Computed values

Q: What does revTPSS give for orthorhombic CrRu2Pt3 [Amm2]?
A: The density of states within about 0.4 eV of the Fermi level is 1.092 states/eV per atom.

Q: What does GGA-PBEsol give for Au-site Pd in hexagonal NbAu2 [P6/mmm] (1 in 18)?
A: The density of states within about 0.4 eV of the Fermi level is 0.326 states/eV per atom.

Task: estimate the HISS result for monoclinic Ni5Si2 [P2/m].
Answer: density of states within about 0.4 eV of the Fermi level 0.271 states/eV per atom

Task: estimate the vdW-DF-cx result for SnGe6Si [R3].
Answer: density of states within about 0.4 eV of the Fermi level 0.179 states/eV per atom

Q: What does HSE12s give for a neutral Ag-on-Sc antisite defect (next to 7 Ag, 1 Cu and 6 Sc) in orthorhombic Sc6Ag5Cu [Immm] (24-atom cell)?
A: The density of states within about 0.4 eV of the Fermi level is 0.567 states/eV per atom.

Task: estimate the GGA-PBEsol result for a neutral vacancy on the Si sublattice in tetragonal CaLa2Si2 [P4/mbm] (30-atom cell).
Answer: density of states within about 0.4 eV of the Fermi level 0.626 states/eV per atom

Task: estimate the HSE result for a neutral H interstitial in tetragonal LaRhGa [P4/nmm] (24-atom cell).
Answer: density of states within about 0.4 eV of the Fermi level 0.532 states/eV per atom

Task: estimate the r²SCAN result for tetragonal TaNb14Rh [P4/mmm].
Answer: density of states within about 0.4 eV of the Fermi level 1.113 states/eV per atom